DFT results

Zr6Ir5Pd (space group P2/m) | r²SCAN | CIELAB lightness 74 | CIELAB a* 9 | yellowness (b*) 9 | CIELAB chroma C* 13
Pt5Ag6 (space group C2/m) | r²SCAN | CIELAB lightness 82 | CIELAB a* 1 | yellowness (b*) 5 | CIELAB chroma C* 5